[DFT (r2SCAN)] SrAlSiN3 in Cc: bulk modulus = 172 GPa